First-principles data

a-InGaZnO (In:Ga:Zn = 1:2:1), In atom (neighbours O at 2.16, 2.20, 2.21, 2.24, 2.32 and 2.34 Å; nearest metal Ga at 3.06 Å; 2.68 Å from the defect) at an O vacancy holding one H (charge 0; as H on metal; the missing O was bonded to 1 In and 2 Ga; nearest metals In at 1.7 Å, Ga at 1.8 Å, In at 2.7 Å, Ga at 2.8 Å and Ga at 3.3 Å) by HSE06 on r2SCAN geometries (remark: a learned potential made the glass; it may ionize in a larger cell; this form is never the stable one in HSE06) => s-orbital spin population in the atom's PAW sphere 0.005 electrons, on-site p spin magnetisation within the PAW radius 0.000 electrons, d contribution to the atomic spin moment inside the PAW sphere 0.000 electrons
shorted thin-film capacitor of wurtzite-structured Al0.67Sc0.33N(0001) with Ta-terminated TaN(111) as top and bottom electrodes, monodomain ordered-alloy ferroelectric (zigzag minority-cation chains) 8 cation layers thick, B1 TaN constrained to its in-plane lattice, abrupt interfaces by r2SCAN+rVV10 (remark: the same calculation in HSE06 missed its lab check; the electrode is strained by up to 5.4%; a band edge is near the Fermi level in r2SCAN+rVV10, so carriers may spill into the film) => electron Schottky barrier height with polarization pointing away from the interface 0.80 eV, conduction-band offset from the electrode Fermi level (P toward the interface) 0.07 eV, hole Schottky barrier height with polarization pointing away from the interface 2.27 eV, hole SBH at the interface on the head side of the polarization vector 3.00 eV